Computed values

Compound & Space group & System & Theory & Remark & Result \\
\hline
gaseous Nb(NtBu)F2⁺ & - & singlet, cation of: (tert-butylimido)difluoroniobium & ωB97X-D3(BJ) & - & zero-point energy 3.590 eV \\
wurtzite Al0.67Sc0.33N(0001) thin-film capacitor with its top and bottom Pt(111) electrodes shorted together & - & 8 cation planes thick, ordered alloy with zigzag chains of the rarer cation, fcc Pt strained to fit the film, abrupt single-domain model, with 1/3 N removed for each outermost cation at its top interface, polarized toward the top interface & r2SCAN+rVV10 & not checked against measurements & zero-field OOP polarization of the mid-film geometry (layered-hexagonal ref.) 97.0 μC/cm²; electric displacement D at the film center 93.3 μC/cm²; through-thickness strain in the middle of the film relative to bulk strained to the same in-plane lattice -0.6 %; mean out-of-plane polar cation–anion off-centring in the bulk material 0.50 angstrom \\
bare Mo(110) slab & - & reaction [C6H5N]H* + ZnEt2 → [C6H5N]ZnEt* + C2H6 (ZnEt2 = diethylzinc) at a full inhibitor layer of aniline (bound by aniline → C6H6N* + ½ H2; 2.6 per nm²), supercell area of 1.54 nm² & optB88-vdW//r2SCAN+rVV10 & not checked against measurements & transition-state energy relative to the separated reactants 0.91 eV; net reaction energy with reactants and products at infinite separation -0.91 eV \\
bare Cu(111) slab & - & reaction Hf(NMe2)4 → C8H23HfN4* + H* (by C-H scission; Hf(NMe2)4 = tetrakis(dimethylamido)hafnium) at a full inhibitor layer of 1,2,4-triazole (bound by triazole → C2H2N3* + ½ H2; 5.4 per nm²), less one molecule per cell,, surface cell area 1.48 nm², p = 10 Pa & transition-state theory on rev-vdW-DF2//r2SCAN+rVV10 & not checked against measurements; assumes that the H is carried off; the inhibitors move aside, over an unknown barrier; with estimated vibrations & log10 of the net rate per site in s⁻¹ at 150 °C, ignoring competing reactions 2.2; log10 of the net rate per site in s⁻¹ at 250 °C, ignoring competing reactions 0.7; log10 of the net rate per site in s⁻¹ at 350 °C, ignoring competing reactions -0.2 \\
2H-WS2 & P63/mmc & Y on W's site & HSE06 + a hydrogenic model with r2SCAN's band mass & not checked against measurements & ε(0/-1) − E_v 0.09 eV; E_c − ε(0/-1) 1.50 eV \\
MeOH adsorbed on bare θ-TaN(0001), ending in Ta & - & coverage 1.12 per nm², reacted: split into CH3O (on Ta) and H (on Ta), 1 O-H bond opened & r2SCAN+rVV10 & this method missed its lab check; the surface is metastable, as it has a lower form; other products may be lower & E_ads for reactive adsorption from the gas phase (negative if exothermic) -3.88 eV \\
a-In-Ga-O (cation ratio In:Ga = 1:1) & - & In atom (neighbours O at 2.06, 2.07, 2.12, 2.14 and 2.34 Å; nearest metal Ga at 3.19 Å; 2.56 Å from the defect) at interstitial H (charge +1; as a hydroxyl; nearest metals Ga at 2.4 Å, In at 2.6 Å, In at 2.6 Å, In at 2.9 Å and In at 3.2 Å) & r2SCAN & such values missed their lab check, which had only other elements; a learned potential made the glass & ¹¹⁵In quadrupolar coupling constant C_Q -247 MHz; asymmetry η_Q of the quadrupole coupling tensor 0.53 \\
solid Cu4(C3F5O2)4 (C3F5O2 has SMILES O=C([O-])C(F)(F)C(F)(F)F) & - & molecular crystal, space group P-1, 2 formula units per primitive cell, an ordered model of a disordered crystal & rev-vdW-DF2 & the crystal's bond lengths may be wrong, to judge by measurements & ρ_calc 2.658 g/cm^3; lowest non-acoustic phonon frequency at the Gamma point 21 1/cm \\
wurtzite ZnO & P63mc & substitutional As impurity at the Zn site, charge +2, spin 1/2, about C3v symmetry, nucleus: Zn with 4 O at 1.94 to 2.16 Å, 3.35 Å from the atom with the most spin, mean of 3 alike & PBEsol on HSE06 geometries & this charge is never the stable one; the isotropic part lacks core polarization & isotropic hyperfine coupling constant of ⁶⁷Zn 3.60 MHz; b(⁶⁷Zn) (hyperfine convention A∥ = a + 2b) 0.30 MHz \\
amorphous-phase In2O3 & - & In atom (neighbours O at 2.08, 2.19, 2.21, 2.23 and 2.48 Å; H at 1.82 Å; nearest metal In at 3.29 Å; 1.82 Å from the defect) at interstitial H (charge -1; as H on metal; nearest metals In at 1.8 Å, In at 2.0 Å, In at 3.1 Å, In at 3.4 Å and In at 3.4 Å) & LAK ΔSCF on r2SCAN geometries & not checked against measurements; a learned potential made the glass; usually not the lowest form at this charge; includes a lasting rearrangement of the glass; without the cell's charged background, about 0.2 eV higher per unit of positive charge & In 3d XPS binding energy shift vs. the mean over In atoms in the defect-free film -0.14 eV \\
diamond cubic Si & Fd-3m & substitutional Ge adjacent to substitutional Zn, charge -1, spin 1/2, about Cs symmetry, nucleus: Si with 3 Si at 2.33 to 2.36 Å and 1 Zn at 2.35 Å, 3.88 Å from the atom with the most spin, mean of 2 alike & PBEsol on HSE06 geometries & sensitive to the k-mesh; the isotropic part lacks core polarization & isotropic hyperfine interaction with the ²⁹Si nucleus -8.18 MHz; A_dip(²⁹Si) (A∥ = A_iso + 2A_dip) -3.70 MHz \\
B20 RuSi & - & substitutional Sn impurity at the Si site & DD-RSH-CAM & a further charge may be stable; this method missed its lab check & highest stable charge state 0.00 e \\